DFT results

V_O with added N near the a-SiO2/a-InGaZnO4 interface, 0.3 Å into the a-SiO2 from interface 1 | TASK (remark: one site in one model; shallow levels aren't counted; includes a wider rearrangement of the stack) | most stable defect charge state with the Fermi energy at the amorphous InGaZnO4 valence-band edge 3 e | charge state of lowest formation energy at the conduction band minimum of amorphous InGaZnO4 -1 e
O-vacancy complex with 2 N in place of 2 neighboring O, near the interface between amorphous Al2O3 and the amorphous InGaZnO4 beneath it, 0.7 Å into the a-InGaZnO4 from interface 2 | HISS (remark: one site in one model; shallow levels aren't counted; the defect moves or rebonds away from this site; includes a wider rearrangement of the stack) | most stable defect charge state with the Fermi energy at the amorphous InGaZnO4 valence-band edge 4 e | charge state of lowest formation energy at the conduction band minimum of amorphous InGaZnO4 0.00 e